DFT results

Rb₂LiSrCl₅ (space group Cmc2₁) was studied in r2SCAN+rVV10, where its closest Li–Cl contact distance equals 2.27 Å, its closest Sr–Cl contact distance equals 2.82 Å and its closest Rb–Cl contact distance equals 3.19 Å.

Within r²SCAN, MnCo₃Zn₂ (space group Cmmm) is found to have a closest Co–Zn contact distance of 2.46 Å and a closest Mn–Co contact distance of 2.49 Å.

Within r²SCAN, HgRhTeO6 (space group C2/c) is found to have a closest Te–O contact distance of 1.93 Å, a closest Rh–O contact distance of 1.94 Å and a closest Hg–O contact distance of 2.29 Å.

Within r2SCAN+U, FeTaO4 (space group Pnc2) is found to have a closest Ta–O contact distance of 1.90 Å and a closest Fe–O contact distance of 1.99 Å.